## reduced-density amorphous InGaZnO4 (ρ = 5.24 g cm⁻³), Zn atom (bonded to 4 O; 2.35 Å from the defect) at interstitial H (charge +1; as a hydroxyl; nearest metals Zn at 2.4 Å, Zn at 2.4 Å, In at 2.7 Å, In at 2.7 Å and In at 2.7 Å)
r2SCAN results
remark: such values missed their lab check; a learned potential made the glass
C_Q (e²qQ/h) of ⁶⁷Zn: 21.3 MHz
EFG asymmetry parameter η: 0.50